Simulation summary

We ran r²SCAN+rVV10 on SrLu2Se4 in Pnma and found that its ΔHf is -2.21 eV/atom.

We ran r²SCAN+U on Zn2V4O9 in P-1 and found that its magnetic moment per atom is 0.40 μB/atom.